DFT results

Crystal  Symmetry  Method  Surface energy per unit area [J m⁻²]
Pt2CuIn(101) slab  No. 123  DFT-r2SCAN  1.52
Fe5Pt(011) slab  No. 65  DFT-r2SCAN  2.51